Calculated properties

## an extra Sc atom in organosilicate glass (SiCOH) with two methyl groups to three Si, charge 0, mean over cells' lowest sites
r²SCAN results
remark: this method missed its lab check; the glass is a bond-switching model
d_NN of Sc: 2.01 Å